{"compound": "CaMgMo2N4", "space_group": "P21/m, monoclinic", "method": "r²SCAN", "density ρ [g/cm^3]": 6.05, "ΔE vs. competing phases [meV atom⁻¹]": 195, "cohesion energy [eV atom⁻¹]": 5.16, "density of states at the Fermi level [per eV per atom]": 0.21}
{"compound": "InAlSn3N4", "space_group": "Pm, monoclinic", "method": "r²SCAN+rVV10", "formation energy from the elements [eV atom⁻¹]": -0.3}